Ga4Te2SeS (P3m1) / PBE+D3(BJ) / softest optical mode frequency at q = 0 (negative if unstable): 22.36 cm⁻¹
ZnWO3 (C2/m) / r2SCAN / softest optical mode frequency at q = 0 (negative if unstable): 91.30 cm⁻¹
InGaPSb (P3m1) / LDA / softest optical mode frequency at q = 0 (negative if unstable): 35.28 cm⁻¹
ordered In0.75Ga0.25Se (I-42m), -0.5% biaxial strain in the (001) plane / CHGNet 0.3.0 (machine-learned potential) / softest optical mode frequency at q = 0 (negative if unstable): -55.63 cm⁻¹
Na6SiWO8 (P2) / PET-OMat-S (machine-learned potential) / softest optical mode frequency at q = 0 (negative if unstable): 72.23 cm⁻¹
ordered In0.5Ga0.5S (P-3m1), on the lattice of InGaSe2 / PET-OMAD-S+D3(BJ) (machine-learned potential) / softest optical mode frequency at q = 0 (negative if unstable): 15.89 cm⁻¹
Li2Pt5Zn5 (Cmm2) / PET-MAD-S 1.6 (machine-learned potential) / softest optical mode frequency at q = 0 (negative if unstable): 37.40 cm⁻¹
SrZrO3 (Pm-3m), on the lattice of SrTiO3 / WC / softest optical mode frequency at q = 0 (negative if unstable): -174.3 cm⁻¹
ordered Si0.5Ge0.5 (P3m1), +2% uniaxial strain along [0001], other dimensions held / PET-OMAD-S (machine-learned potential) / softest optical mode frequency at q = 0 (negative if unstable): 60.89 cm⁻¹
KLaTi2O6 (Fm-3m) / PBE / softest optical mode frequency at q = 0 (negative if unstable): -157.8 cm⁻¹ / direction-averaged optical dielectric constant: 6.728 / zero-frequency electronic refractive index (directional average): 2.594 / birefringence Δn (n_e − n_o): 0.000
SrTiO3 (Amm2), at 6 GPa / PBEsol / softest optical mode frequency at q = 0 (negative if unstable): 86.15 cm⁻¹ / direction-averaged optical dielectric constant: 6.307 / zero-frequency electronic refractive index (directional average): 2.511; vs measured: SrTiO3 (Pm-3m) at ambient pressure: electronic permittivity 6.1 (refractive index squared), refractive index 2.409 (single crystal, at 589 nm, Verneuil boule)
wurtzite AlN, +2% uniaxial strain along [11-20] / PBEsol / softest optical mode frequency at q = 0 (negative if unstable): 232.9 cm⁻¹
zincblende GaAs, -2% uniaxial strain along [001] / WC / softest optical mode frequency at q = 0 (negative if unstable): 267.4 cm⁻¹
Fe2CoNi (P2/m) / PET-OMat-S (machine-learned potential) / softest optical mode frequency at q = 0 (negative if unstable): 78.53 cm⁻¹
ordered Sc0.5In0.5N (P4/mmm), +3.6% uniaxial strain along [110], other dimensions held / r2SCAN / softest optical mode frequency at q = 0 (negative if unstable): 74.31 cm⁻¹
h-TiAl2, -1.2% uniaxial strain along [100] / MEAM (force field) / softest optical mode frequency at q = 0 (negative if unstable): 187.1 cm⁻¹